Simulation summary

rev-vdW-DF2 run on CoCp2 adsorbed on bare Rh(111), coverage 1.01 × 10¹⁴ cm⁻², molecular state (remark: the same calculation in r2SCAN+rVV10 missed its lab check; the clean slab may have lower forms) finished: energy of adsorption, negative when adsorption is favorable = -1.84 eV